Relaxed structures from a DFT study of a Ge dangling bond (backed by two Ge and one O) near the interface of GeO2 on Ge(001)

They can include metastable forms and reference structures, such as a clean host or a free molecule. Learned potentials proposed many of the starting structures, and made any amorphous part.

A reaction's end (ClGe124H7O64), relaxed in r2SCAN:
196
Lattice="11.3532 0 0 0 11.3532 0 0.4811 -0.3806 28.5721" pbc="T T T"
O 5.02 4.793 0.098
H 4.351 9.255 0.056
O 5.785 0.558 0.597
O 3.157 2.818 0.814
O 8.565 8.218 0.784
H 11.142 5.42 1.032
Ge 7.21 1.368 1.309
Ge 2.022 7.432 1.28
Ge 9.749 9.464 1.302
Ge 1.956 1.643 1.42
Ge 4.278 4.015 1.507
Ge 10.177 4.346 1.527
Ge 3.857 9.156 1.481
Ge 7.444 7.099 1.659
Ge 0.185 8.39 2.648
Ge 8.599 11.183 2.64
Ge 2.939 5.626 2.735
Ge 3.042 11.17 2.686
Ge 0.175 2.737 2.75
Ge 5.91 2.78 2.83
Ge 5.727 8.345 2.855
Ge 8.735 5.582 3.022
Ge 4.479 1.244 4.147
Ge 10.066 1.25 4.083
Ge 1.516 9.873 4.138
Ge 1.55 4.187 4.182
Ge 7.183 9.852 4.162
Ge 7.254 4.159 4.316
Ge 4.389 6.896 4.271
Ge 10.211 7.036 4.258
Ge 3.017 2.716 5.526
Ge 8.705 2.676 5.596
Ge 2.954 8.414 5.571
Ge 8.673 8.45 5.561
Ge 0.108 11.246 5.585
Ge 5.847 11.246 5.648
Ge 5.806 5.536 5.709
Ge 0.199 5.573 5.674
Ge 1.565 1.325 6.962
Ge 10.104 4.124 7.02
Ge 7.268 7.02 7.004
Ge 4.398 9.812 7.007
Ge 10.063 9.836 7.039
Ge 7.279 1.298 7.052
Ge 4.39 4.092 7.063
Ge 1.601 6.995 7.064
Ge 2.977 -0.1 8.384
Ge 0.182 2.726 8.437
Ge 8.669 5.568 8.393
Ge 5.837 8.412 8.435
Ge 11.492 8.397 8.44
Ge 8.673 -0.109 8.488
Ge 5.842 2.701 8.46
Ge 3.005 5.559 8.475
Ge 4.383 1.29 9.844
Ge 7.263 4.17 9.826
Ge 10.067 6.959 9.849
Ge 1.59 9.823 9.814
Ge 10.12 1.315 9.875
Ge 1.579 4.137 9.891
Ge 4.445 6.983 9.874
Ge 7.234 9.825 9.892
Ge 0.204 -0.135 11.248
Ge 8.696 2.787 11.242
Ge 5.766 -0.12 11.281
Ge 3.021 2.722 11.304
Ge 5.849 5.543 11.278
Ge 11.489 5.559 11.28
Ge 3.015 8.433 11.254
Ge 8.652 8.368 11.281
Ge 7.189 1.397 12.571
Ge 1.598 6.99 12.634
Ge 10.143 9.78 12.633
Ge 1.613 1.258 12.697
Ge 10.106 4.145 12.743
Ge 4.446 4.151 12.738
Ge 7.217 6.961 12.724
Ge 4.379 9.828 12.771
Ge 8.623 -0.08 13.806
Ge 11.561 2.662 14.086
Ge 2.977 5.585 14.084
Ge 0.243 8.384 14.111
Ge 3 -0.083 14.25
Ge 5.863 2.732 14.179
Ge 8.67 5.592 14.151
Ge 5.755 8.345 14.165
Ge 10.017 1.192 15.305
Ge 7.308 9.868 15.261
Ge 1.603 4.132 15.478
Ge 10.141 7.005 15.539
Ge 7.275 4.191 15.618
Ge 4.487 1.302 15.682
Ge 4.225 7.016 15.659
Ge 1.554 9.824 15.682
Ge 9.143 8.989 16.569
Ge 10.889 10.78 16.71
Ge 6.09 -0.153 16.843
Ge 8.938 2.787 16.775
Ge 11.233 5.226 16.855
Ge 5.619 5.466 16.922
Ge 3.278 3.064 16.987
O 10.425 3.675 17.118
Ge 2.995 8.586 17.275
O 4.521 4.216 17.566
H 7.014 0.714 17.693
O 6.367 6.444 18.212
O 8.326 8.93 18.16
O 10.916 0.217 18.315
O 9.672 5.861 18.32
Ge 4.823 9.791 18.346
O 8.517 2.1 18.373
O 2.497 2.483 18.478
Cl 1.239 5.481 18.558
H 10.129 6.608 18.771
O 2.214 8.079 18.828
H 9.687 5.149 19.003
O 4.011 -0.25 19.221
O 10.699 7.985 19.428
O 6.82 3.896 19.591
O 5.538 8.779 19.632
Ge 9.088 8.713 19.711
Ge 6.387 7.255 19.763
Ge 8.283 2.95 19.867
Ge 10.927 -0.262 19.982
Ge 0.991 8.401 20.016
Ge 2.638 2.934 20.162
O 9.724 3.923 20.16
O 3.913 4.118 20.331
O 0.99 10.122 20.283
O 7.979 7.61 20.472
O 9.45 10.241 20.469
Ge 5.569 4.405 20.737
Ge 4.005 0.187 20.898
O 1.26 3.674 20.919
O 11.141 1.148 20.959
O 5.721 6.134 20.953
O 2.862 1.474 21.09
O 8.08 1.893 21.229
O 5.624 0.705 21.331
Ge 10.976 3.937 21.414
O 1.278 7.696 21.578
O 3.561 10.154 21.845
O 10.857 5.577 21.941
Ge 6.582 1.904 22.15
O 5.945 3.537 22.213
O 5.707 8.371 22.591
Ge 11.081 1.279 22.716
O 10.546 2.946 22.79
Ge 0.405 6.787 22.798
Ge 4.436 9.456 23.172
O 9.975 0.085 23.286
O 1.201 1.061 23.635
O 3.43 2.816 23.583
O 10.418 7.592 23.636
O 7.703 6.39 23.74
O 6.972 1.509 23.784
Ge 6.11 7.139 23.797
O 1.669 6.244 23.888
H 3.933 3.54 23.976
O 4.657 6.113 23.969
O 3.227 8.602 24.1
O 5.014 10.8 24.134
Ge 3.165 6.914 24.545
Ge 2.107 2.239 24.559
Ge 9.235 6.729 24.631
Ge 6.538 0.072 24.668
O 7.905 10.33 24.657
Ge 9.49 -0.273 24.938
O 1.071 3.59 24.929
O 10.084 5.259 25.075
O 6.018 8.213 25.194
O 10.497 9.795 25.53
H 9.448 0.946 25.833
O 2.815 1.452 25.951
Ge 11.253 4.315 25.982
O 8.733 7.629 26.059
O 6.382 0.661 26.307
O 3.065 6.686 26.278
O 1.709 10.147 26.494
Ge 7.083 8.006 26.55
O 10.379 3.004 26.767
O 11.784 7.715 26.893
Ge 11.515 9.435 26.878
Ge 2.644 0.138 27.067
O 0.828 5.109 27.245
O 6.379 6.597 27.297
Ge 1.719 6.629 27.429
O 6.9 9.45 27.519
O 4.176 10.764 27.506
O 8.136 4.365 27.635
Ge 5.917 10.924 27.578
Ge 9.361 3.223 28.195
Ge 6.951 5.396 28.441
O 10.784 9.911 28.4
O 1.755 0.685 28.472
O 8.589 1.657 28.5

A reaction's end (ClGe124H7O64), relaxed in r2SCAN:
196
Lattice="11.3532 0 0 0 11.3532 0 0.4811 -0.3806 28.5721" pbc="T T T"
O 5.024 4.804 0.102
H 4.355 9.268 0.056
O 5.79 0.573 0.588
O 3.165 2.82 0.817
O 8.576 8.221 0.788
H 11.152 5.421 1.029
Ge 7.219 1.369 1.308
Ge 2.033 7.43 1.282
Ge 9.76 9.464 1.312
Ge 1.967 1.645 1.426
Ge 4.287 4.018 1.509
Ge 10.187 4.349 1.527
Ge 3.866 9.159 1.482
Ge 7.454 7.101 1.66
Ge 8.606 11.184 2.644
Ge 2.95 5.627 2.739
Ge 0.197 8.388 2.653
Ge 3.052 11.171 2.692
Ge 0.184 2.74 2.752
Ge 5.921 2.782 2.83
Ge 5.737 8.346 2.855
Ge 8.746 5.584 3.024
Ge 4.491 1.246 4.15
Ge 10.075 1.252 4.083
Ge 1.526 9.873 4.142
Ge 1.56 4.188 4.185
Ge 7.191 9.852 4.165
Ge 7.264 4.161 4.317
Ge 4.4 6.898 4.273
Ge 10.222 7.036 4.263
Ge 3.027 2.717 5.529
Ge 8.714 2.678 5.596
Ge 2.964 8.415 5.573
Ge 8.682 8.45 5.564
Ge 0.116 11.247 5.586
Ge 5.816 5.538 5.711
Ge 0.211 5.572 5.677
Ge 5.857 11.246 5.651
Ge 1.573 1.325 6.964
Ge 10.115 4.123 7.021
Ge 7.277 7.02 7.007
Ge 4.408 9.812 7.009
Ge 10.072 9.837 7.042
Ge 7.29 1.299 7.053
Ge 4.4 4.093 7.066
Ge 1.612 6.996 7.067
Ge 2.985 -0.101 8.386
Ge 0.188 2.723 8.441
Ge 8.682 5.567 8.393
Ge 0.148 8.397 8.442
Ge 5.845 8.413 8.438
Ge 8.682 -0.106 8.491
Ge 5.853 2.701 8.461
Ge 3.014 5.559 8.48
Ge 4.392 1.29 9.843
Ge 7.281 4.167 9.824
Ge 1.599 9.822 9.816
Ge 10.13 1.312 9.884
Ge 1.583 4.137 9.893
Ge 4.455 6.983 9.879
Ge 10.077 6.96 9.851
Ge 7.24 9.829 9.893
Ge 8.704 2.783 11.25
Ge 0.213 -0.142 11.257
Ge 5.771 -0.118 11.284
Ge 3.025 2.719 11.301
Ge 5.872 5.544 11.272
Ge 11.494 5.557 11.285
Ge 3.02 8.433 11.259
Ge 8.663 8.375 11.278
Ge 7.195 1.393 12.579
Ge 1.595 6.997 12.64
Ge 10.151 9.774 12.644
Ge 1.625 1.254 12.701
Ge 4.466 4.146 12.717
Ge 7.234 6.967 12.72
Ge 10.11 4.147 12.753
Ge 4.381 9.832 12.775
Ge 8.632 -0.082 13.814
Ge 11.556 2.643 14.088
Ge 3.019 5.6 14.051
Ge 11.583 8.368 14.135
Ge 5.864 2.735 14.18
Ge 8.675 5.601 14.16
Ge 5.77 8.35 14.153
Ge 3 -0.09 14.268
Ge 9.992 1.208 15.329
Ge 7.329 9.85 15.265
Ge 1.712 4.075 15.413
Ge 7.252 4.218 15.61
Ge 4.227 7.044 15.645
Ge 10.138 6.981 15.591
Ge 4.517 1.28 15.693
Ge 1.534 9.827 15.696
Ge 9.149 8.969 16.593
Ge 11.368 5.18 16.714
Ge 10.865 10.788 16.725
Ge 8.928 2.863 16.757
Ge 6.113 -0.183 16.86
Ge 5.578 5.48 16.922
Ge 3.304 3.027 17.009
O 10.461 3.695 16.987
Ge 2.972 8.563 17.271
O 4.487 4.24 17.581
H 7.031 0.677 17.723
O 8.893 5.66 18.06
O 8.307 8.894 18.166
O 10.822 0.209 18.332
O 8.504 2.189 18.348
H 7.991 5.971 18.254
O 6.311 6.454 18.257
Ge 4.79 9.789 18.349
O 2.464 2.499 18.484
Cl 0.902 5.369 18.672
O 2.19 7.869 18.74
H 9.308 5.433 18.907
O 4.006 -0.227 19.208
O 10.68 7.822 19.349
O 6.795 3.951 19.613
Ge 9.12 8.572 19.68
O 5.477 8.795 19.669
Ge 6.307 7.275 19.829
Ge 8.279 3.02 19.852
Ge 0.952 8.26 19.913
Ge 10.94 10.981 19.967
O 1.027 10 20.065
Ge 2.613 2.927 20.178
O 9.71 3.978 20.179
O 3.886 4.113 20.335
O 7.946 7.533 20.453
O 9.507 10.081 20.487
Ge 5.533 4.406 20.766
Ge 4.01 0.187 20.893
O 11.212 1.016 20.958
O 1.243 3.641 20.97
O 5.642 6.14 20.999
O 2.867 1.469 21.096
O 8.067 1.908 21.174
O 5.631 0.692 21.326
Ge 10.947 3.923 21.431
O 1.251 7.647 21.521
O 3.564 10.153 21.837
Ge 6.595 1.898 22.128
O 10.836 5.528 22.05
O 5.926 3.519 22.224
O 5.724 8.382 22.589
Ge 11.096 1.219 22.698
O 10.511 2.866 22.757
Ge 0.412 6.783 22.797
Ge 4.447 9.466 23.164
O 9.997 0.022 23.277
O 1.207 1.04 23.642
O 3.425 2.809 23.587
O 10.439 7.605 23.646
O 7.716 6.405 23.737
O 7.01 1.493 23.755
Ge 6.123 7.15 23.799
O 1.687 6.264 23.887
H 3.947 3.51 23.997
O 4.671 6.124 23.974
O 3.242 8.614 24.097
O 5.026 10.812 24.123
Ge 3.18 6.927 24.547
Ge 2.096 2.236 24.556
Ge 9.249 6.741 24.631
Ge 6.554 0.075 24.657
O 7.911 10.322 24.668
Ge 9.502 -0.287 24.933
O 1.047 3.587 24.896
O 10.075 5.268 25.102
O 6.023 8.223 25.196
O 10.495 9.785 25.555
H 9.468 0.95 25.803
O 2.796 1.473 25.966
Ge 11.258 4.318 25.978
O 8.738 7.636 26.061
O 6.39 0.673 26.294
O 3.08 6.705 26.281
O 1.716 10.149 26.497
Ge 7.091 8.016 26.55
O 10.391 3.007 26.773
O 11.792 7.714 26.916
Ge 11.526 9.434 26.893
Ge 2.647 0.144 27.069
O 0.857 5.101 27.232
O 6.389 6.608 27.302
Ge 1.734 6.627 27.43
O 6.904 9.46 27.52
O 4.185 10.777 27.496
O 8.137 4.361 27.639
Ge 5.925 10.938 27.568
Ge 9.369 3.226 28.197
Ge 6.959 5.401 28.441
O 10.805 9.916 28.418
O 1.764 0.679 28.483
O 8.605 1.656 28.504

A reaction's end (ClGe124H7O64), relaxed in r2SCAN:
196
Lattice="11.3532 0 0 0 11.3532 0 0.4811 -0.3806 28.5721" pbc="T T T"
H 4.262 9.384 0.052
O 10.66 10.235 0.066
O 4.992 4.84 0.16
O 5.732 0.574 0.532
O 8.608 8.268 0.793
O 3.144 2.853 0.853
H 11.111 5.43 0.992
Ge 7.141 1.348 1.318
Ge 1.991 7.465 1.264
Ge 9.791 9.476 1.409
Ge 1.956 1.673 1.463
Ge 3.825 9.211 1.488
Ge 4.256 4.049 1.56
Ge 10.155 4.38 1.553
Ge 7.458 7.158 1.647
Ge 0.189 8.389 2.731
Ge 3.027 11.208 2.735
Ge 8.575 11.213 2.665
Ge 0.166 2.782 2.773
Ge 2.915 5.676 2.753
Ge 5.724 8.399 2.836
Ge 5.891 2.796 2.853
Ge 8.728 5.638 3.038
Ge 10.05 1.3 4.097
Ge 4.467 1.282 4.19
Ge 1.537 4.237 4.212
Ge 1.512 9.908 4.18
Ge 7.169 9.888 4.188
Ge 7.245 4.2 4.316
Ge 4.385 6.956 4.267
Ge 10.201 7.056 4.319
Ge 0.099 -0.053 5.603
Ge 8.703 2.739 5.61
Ge 3.012 2.772 5.554
Ge 2.967 8.47 5.594
Ge 8.667 8.499 5.593
Ge 5.848 -0.06 5.682
Ge 0.197 5.611 5.726
Ge 5.803 5.592 5.706
Ge 1.558 1.381 6.983
Ge 7.257 7.072 7.023
Ge 4.394 9.867 7.04
Ge 7.281 1.365 7.066
Ge 4.391 4.161 7.076
Ge 10.09 4.178 7.059
Ge 1.608 7.065 7.085
Ge 10.058 9.901 7.062
Ge 2.977 -0.033 8.412
Ge 8.668 5.644 8.426
Ge 8.679 -0.031 8.506
Ge 0.177 2.784 8.459
Ge 5.855 2.781 8.471
Ge 3.013 5.634 8.491
Ge 0.152 8.48 8.461
Ge 5.837 8.472 8.459
Ge 4.404 1.366 9.848
Ge 10.117 1.393 9.906
Ge 1.576 4.215 9.887
Ge 7.263 4.25 9.859
Ge 10.082 7.049 9.864
Ge 4.445 7.056 9.904
Ge 1.581 9.916 9.858
Ge 7.239 9.899 9.894
Ge 0.193 -0.032 11.304
Ge 5.798 -0.033 11.288
Ge 3.029 2.808 11.278
Ge 8.712 2.881 11.274
Ge 5.856 5.628 11.316
Ge 11.499 5.636 11.286
Ge 3.015 8.516 11.277
Ge 8.677 8.478 11.286
Ge 7.221 1.48 12.597
Ge 1.579 7.08 12.648
Ge 1.632 1.397 12.706
Ge 4.424 4.215 12.739
Ge 7.269 7.06 12.715
Ge 10.117 9.895 12.69
Ge 10.115 4.257 12.779
Ge 4.397 9.928 12.759
Ge 8.661 0.081 13.925
Ge 0.252 2.812 14.133
Ge 2.988 5.684 14.08
Ge 5.838 8.478 14.113
Ge 11.558 8.465 14.114
Ge 2.996 0.02 14.216
Ge 5.852 2.797 14.164
Ge 8.697 5.715 14.19
Ge 7.3 10.004 15.326
Ge 10.136 1.341 15.42
Ge 4.332 7.122 15.534
Ge 1.655 4.269 15.576
Ge 7.26 4.262 15.564
Ge 10.13 7.14 15.632
Ge 1.555 9.921 15.588
Ge 4.503 1.343 15.672
Ge 9.12 9.131 16.64
Ge 8.999 3.012 16.739
Ge 10.968 10.844 16.786
Ge 5.906 -0.226 16.939
Ge 5.64 5.558 16.873
Ge 3.352 3.135 16.952
Ge 11.389 5.494 16.962
Ge 2.829 8.41 17.027
O 10.099 4.277 17.286
O 4.521 4.339 17.576
O 1.575 7.307 17.659
H 6.734 0.593 17.931
O 6.396 6.469 18.206
O 8.252 9.117 18.207
O 8.606 2.17 18.269
Ge 4.531 9.645 18.361
O 11.235 0.065 18.455
O 2.533 2.571 18.454
O 10.477 7.707 18.727
O 0.453 5.51 18.782
H 11.053 5.065 19.221
O 3.833 11.039 19.239
Ge 0.816 7.424 19.393
O 6.96 3.957 19.527
O 1.274 9.181 19.544
Ge 9.196 8.527 19.578
O 5.475 8.794 19.625
Ge 6.389 7.315 19.74
Ge 8.426 2.975 19.787
Ge 11.476 10.428 19.892
Ge 2.668 2.909 20.137
O 9.889 3.856 20.216
H 3.527 5.178 20.203
O 3.954 4.243 20.295
Cl 2.923 6.891 20.275
O 7.991 7.576 20.417
O 9.909 9.851 20.479
Ge 5.753 4.434 20.694
Ge 4.092 0.143 20.886
O 1.291 3.652 20.853
O 5.789 6.139 20.954
O 0.817 0.179 21.058
O 3.301 1.68 21.147
O 8.126 1.872 21.093
O 11.446 7.201 21.078
O 5.777 0.491 21.245
Ge 11.03 3.583 21.543
O 3.523 10.232 21.917
Ge 6.644 1.794 22.014
O 5.89 3.389 22.058
O 10.679 2.135 22.417
Ge 11.634 0.678 22.638
O 10.838 4.914 22.607
O 5.659 8.372 22.567
Ge 11.493 6.542 22.669
Ge 4.438 9.489 23.198
O 10.643 10.81 23.367
O 1.652 6.363 23.55
O 1.659 1.014 23.645
O 10.277 7.376 23.648
O 7.006 1.522 23.677
O 3.416 3.161 23.729
O 7.561 6.267 23.742
Ge 6.025 7.116 23.764
O 4.553 6.121 23.876
O 3.217 8.664 24.133
O 5.093 10.819 24.125
H 3.877 3.881 24.178
Ge 3.054 6.947 24.411
O 8.028 10.364 24.38
Ge 6.653 0.07 24.58
Ge 2.163 2.364 24.632
Ge 9.087 6.577 24.656
Ge 9.628 -0.328 24.789
O 0.823 3.47 24.845
O 5.967 8.196 25.159
H 9.571 1.114 25.254
O 9.807 5.104 25.255
Ge 11.135 4.249 26.003
O 8.636 7.566 26.035
O 10.143 9.924 26.029
O 2.832 1.697 26.103
O 2.948 6.577 26.119
O 6.554 0.611 26.241
O 1.563 10.424 26.343
Ge 7.006 7.971 26.533
O 0.501 7.834 26.764
O 10.374 2.931 26.877
Ge 2.644 0.247 27.046
Ge 11.536 9.537 26.964
O 0.735 5.147 27.175
Ge 1.669 6.646 27.346
O 6.305 6.574 27.3
O 4.183 10.798 27.314
O 6.837 9.419 27.492
Ge 5.922 10.934 27.498
O 8.082 4.326 27.691
Ge 9.319 3.201 28.262
O 1.807 0.657 28.521
Ge 6.931 5.415 28.464
O 8.573 1.628 28.551

A reaction's end (ClGe124H5O63), relaxed in r2SCAN:
193
Lattice="11.3532 0 0 0 11.3532 0 0.4811 -0.3806 28.5721" pbc="T T T"
O 5.017 4.805 0.106
H 4.351 9.267 0.056
O 5.792 0.559 0.579
O 3.158 2.819 0.818
O 8.573 8.22 0.787
H 11.144 5.423 1.031
Ge 7.214 1.36 1.303
Ge 2.033 7.424 1.279
Ge 9.76 9.461 1.311
Ge 1.962 1.641 1.425
Ge 4.281 4.015 1.51
Ge 10.179 4.349 1.526
Ge 3.862 9.156 1.482
Ge 7.45 7.099 1.656
Ge 8.602 11.181 2.643
Ge 0.177 2.739 2.749
Ge 2.943 5.624 2.741
Ge 0.193 8.383 2.65
Ge 3.046 11.169 2.692
Ge 5.914 2.775 2.825
Ge 5.733 8.344 2.853
Ge 8.738 5.583 3.023
Ge 4.481 1.246 4.149
Ge 10.066 1.255 4.082
Ge 1.517 9.872 4.139
Ge 1.548 4.188 4.185
Ge 7.183 9.853 4.163
Ge 7.252 4.159 4.312
Ge 4.391 6.899 4.272
Ge 10.213 7.036 4.261
Ge 3.016 2.717 5.527
Ge 8.702 2.681 5.594
Ge 2.955 8.416 5.571
Ge 8.672 8.451 5.563
Ge 0.107 11.247 5.583
Ge 5.847 11.247 5.65
Ge 5.806 5.537 5.708
Ge 0.197 5.574 5.678
Ge 1.561 1.327 6.962
Ge 10.093 4.132 7.022
Ge 7.263 7.022 7.005
Ge 4.395 9.815 7.008
Ge 10.06 9.841 7.039
Ge 7.277 1.303 7.051
Ge 4.387 4.096 7.063
Ge 1.6 6.999 7.065
Ge 2.971 -0.098 8.386
Ge 0.169 2.729 8.431
Ge 8.662 5.578 8.402
Ge 5.83 8.413 8.436
Ge 11.489 8.402 8.438
Ge 8.668 -0.105 8.489
Ge 5.84 2.706 8.457
Ge 3.001 5.563 8.478
Ge 4.383 1.294 9.838
Ge 7.251 4.178 9.83
Ge 1.584 9.825 9.817
Ge 10.112 1.323 9.876
Ge 1.56 4.143 9.882
Ge 4.439 6.988 9.881
Ge 10.062 6.977 9.854
Ge 7.227 9.827 9.89
Ge 0.193 -0.131 11.248
Ge 8.684 2.794 11.242
Ge 5.761 -0.12 11.277
Ge 3.001 2.724 11.281
Ge 5.84 5.55 11.29
Ge 11.478 5.568 11.278
Ge 3.005 8.435 11.263
Ge 8.65 8.389 11.292
Ge 7.174 1.403 12.566
Ge 1.569 7.006 12.645
Ge 1.619 1.251 12.685
Ge 4.397 4.158 12.719
Ge 10.082 4.169 12.741
Ge 7.225 6.969 12.727
Ge 10.125 9.816 12.655
Ge 4.371 9.835 12.771
Ge 8.626 -0.023 13.847
Ge 11.549 2.664 14.043
Ge 5.799 2.723 14.133
Ge 2.953 5.601 14.092
Ge 11.573 8.409 14.122
Ge 8.657 5.6 14.181
Ge 5.763 8.358 14.15
Ge 2.983 -0.091 14.262
Ge 7.31 9.881 15.261
Ge 10.048 1.251 15.353
Ge 1.63 4.055 15.461
Ge 7.195 4.158 15.551
Ge 4.241 7.029 15.638
Ge 10.138 7.031 15.571
Ge 4.487 1.284 15.682
Ge 1.545 9.822 15.706
Ge 9.138 9.01 16.58
Ge 8.88 2.864 16.749
Ge 10.884 10.799 16.737
Ge 11.301 5.223 16.758
Ge 6.083 -0.173 16.856
Ge 5.604 5.455 16.896
Ge 3.289 3.027 17.021
O 9.928 4.213 17.19
Ge 2.999 8.536 17.258
O 4.468 4.251 17.564
H 6.996 0.698 17.714
O 6.413 6.41 18.166
O 8.331 8.917 18.167
O 10.839 0.208 18.348
O 8.51 2.13 18.321
Ge 4.819 9.751 18.346
O 2.483 2.463 18.5
Cl 0.939 5.294 18.671
O 2.216 7.782 18.693
O 10.71 7.789 19.238
O 4.045 11.084 19.219
O 6.848 3.901 19.576
O 5.548 8.726 19.61
Ge 6.401 7.203 19.732
Ge 9.168 8.539 19.656
Ge 8.335 2.979 19.831
Ge 0.974 8.197 19.854
O 1.086 9.939 19.967
Ge 11.006 10.934 19.966
O 9.793 3.876 20.14
Ge 2.654 2.897 20.195
O 3.941 4.069 20.315
O 8.009 7.485 20.417
O 9.596 10.012 20.506
Ge 5.592 4.372 20.727
Ge 4.049 0.153 20.9
O 5.699 6.107 20.923
O 11.307 0.947 20.977
O 1.297 3.626 20.994
O 2.911 1.438 21.108
O 8.104 1.864 21.153
O 5.669 0.649 21.338
Ge 10.98 3.875 21.422
O 1.221 7.617 21.482
O 3.584 10.121 21.837
Ge 6.638 1.87 22.112
O 10.838 5.476 22.051
O 5.975 3.495 22.195
O 5.731 8.351 22.582
Ge 11.143 1.174 22.709
O 10.554 2.817 22.753
Ge 0.408 6.748 22.772
Ge 4.464 9.438 23.168
O 10.033 -0.018 23.277
O 3.441 2.808 23.589
O 10.441 7.573 23.629
O 1.243 1.011 23.673
O 7.037 1.475 23.747
O 7.719 6.371 23.732
Ge 6.129 7.121 23.79
O 1.693 6.247 23.858
H 3.938 3.54 23.976
O 4.673 6.096 23.961
O 3.253 8.593 24.099
O 5.04 10.79 24.122
Ge 3.183 6.903 24.533
Ge 6.569 0.061 24.647
Ge 2.12 2.231 24.566
Ge 9.252 6.714 24.62
O 7.922 10.302 24.662
Ge 9.515 -0.312 24.927
O 1.063 3.576 24.906
O 10.08 5.246 25.101
O 6.027 8.196 25.185
O 10.489 9.753 25.564
H 9.484 0.929 25.793
O 2.825 1.482 25.983
Ge 11.264 4.301 25.98
O 8.741 7.609 26.051
O 6.401 0.659 26.285
O 3.079 6.671 26.266
Ge 7.096 8 26.539
O 1.712 10.163 26.48
O 10.394 2.993 26.776
O 0.457 7.71 26.922
Ge 11.536 9.428 26.894
Ge 2.657 0.141 27.067
O 0.852 5.092 27.238
O 6.387 6.599 27.3
Ge 1.742 6.61 27.425
O 6.907 9.444 27.508
O 4.19 10.761 27.489
O 8.131 4.349 27.639
Ge 5.931 10.924 27.557
Ge 9.367 3.218 28.195
Ge 6.957 5.395 28.439
O 10.817 9.91 28.421
O 1.769 0.664 28.483
O 8.607 1.648 28.505
